Computed values

Calculations on NbMnSi (space group P-62m) with LDA yield a magnetization M of 0.2 μB per atom.

When unstrained MnB2 (AlB2 type, P6/mmm) is measured, the saturation moment per atom is 0.0833 μB (bulk magnetic measurements). With GGA-PBE, we obtain for hexagonal MnB₂ (space group P6/mmm) (+1.6% (0001) biaxial strain) a magnetization M of 0.0 μB per atom.

Calculations on a nanosheet of CrTe₂ (uniaxially strained by -1.6% along a shortest lattice vector) with GGA-PBE yield a magnetization M of 0.8 μB per atom.

With r²SCAN, we obtain for monoclinic MnPdAs₂O₇ (space group C2/c) a magnetization M of 0.0 μB per atom.